At the B2GP-PLYP-D3(BJ)//ωB97X-D3(BJ) level, gaseous AlH2(NiPr2) (name: (diisopropylamido)dihydridoaluminium) (remark: not checked against measurements; the ion is at best metastable) shows an electron affinity (adiabatic) of -0.12 eV and an anion vertical detachment energy of 0.58 eV.